Compound	Method	Remark	log10 of the rate constant for desorption in s⁻¹ at 200 °C	log10 of the rate constant for desorption in s⁻¹ at 300 °C	log10 of the rate constant for desorption in s⁻¹ at 400 °C
NO on the Al/Co-terminated (110) surface of CoAl	detailed balance with unit sticking on RPBE//rev-vdW-DF2	the same calculation in rev-vdW-DF2 missed its lab check on binding energies	-4.8	-1.1	1.4
AlClF2 on the Al/Rh-terminated (110) surface of RhAl	detailed balance with unit sticking on rev-vdW-DF2	this method missed its lab check on binding energies; some starts fell apart, so it may be short-lived	-3.7	-0.2	2.3
Ti(C6H6)2 adsorbate on (021)-oriented C49 TiSi2 terminated by its Si plane (lattice constants a < c < b)	detailed balance with unit sticking on r2SCAN+rVV10//rev-vdW-DF2	the same calculation in rev-vdW-DF2 missed its lab check on binding energies	7.4	9.0	10.1
H2O on the Ni/Si-terminated (111) surface of NiSi	detailed balance with unit sticking on rev-vdW-DF2	this method missed its lab check on binding energies	9.8	10.8	11.4
MoOI(ads) on Si-terminated MoSi2(112), tetragonal phase	detailed balance with unit sticking on rev-vdW-DF2	this method missed its lab check on binding energies	-43.1	-32.3	-24.7
CH2CCH2 adsorbed on the Ru (10-11) facet	detailed balance with unit sticking on optB88-vdW//rev-vdW-DF2	the same calculation in rev-vdW-DF2 missed its lab check on binding energies	-11.0	-6.0	-2.5
Al(CH3CH(CH2)CH3)Br2/Al3Ti(110) (Al-terminated)	detailed balance with unit sticking on r2SCAN+rVV10//rev-vdW-DF2	the same calculation in rev-vdW-DF2 missed its lab check on binding energies	-3.4	0.3	2.9
CH2NH on the Sc/Si-terminated ScSi(010) surface (c < a < b setting)	detailed balance with unit sticking on RPBE//rev-vdW-DF2	the same calculation in rev-vdW-DF2 missed its lab check on binding energies	4.7	6.8	8.2
MoCl4 adspecies on the Si termination of Mo3Si(110)	detailed balance with unit sticking on RPBE//rev-vdW-DF2	the same calculation in rev-vdW-DF2 missed its lab check on binding energies	4.1	6.5	8.3
CO adsorbed on the Rh (211) facet	detailed balance with unit sticking on RPBE//rev-vdW-DF2	the same calculation in rev-vdW-DF2 missed its lab check on binding energies	-2.3	0.9	3.0
CH2CNH adsorbed on Hf/N-terminated HfN(100)	detailed balance with unit sticking on RPBE//rev-vdW-DF2	the same calculation in rev-vdW-DF2 missed its lab check on binding energies	-0.2	3.0	5.2
C2H4 adsorbed on the Ni (111) facet	detailed balance with unit sticking on r2SCAN+rVV10//rev-vdW-DF2	the same calculation in rev-vdW-DF2 missed its lab check on binding energies	3.0	5.3	6.9
SiF3CH3 adsorbed on the Mo (110) facet	detailed balance with unit sticking on r2SCAN+rVV10//rev-vdW-DF2	the same calculation in rev-vdW-DF2 missed its lab check on binding energies	11.0	11.7	12.1
SiF3N(CH3)2 adsorbed on Si-terminated CoSi2(111)	detailed balance with unit sticking on rev-vdW-DF2	this method missed its lab check on binding energies	12.4	13.2	13.7
BHF2 adsorbed on the Ir (211) facet	detailed balance with unit sticking on rev-vdW-DF2	this method missed its lab check on binding energies; some starts fell apart, so it may be short-lived	12.8	13.0	13.1
Ta(CH3)3Cl2* on the N-terminated ε-TaN(10-11) surface	detailed balance with unit sticking on rev-vdW-DF2	this method missed its lab check on binding energies; some starts fell apart, so it may be short-lived	-15.9	-9.6	-5.3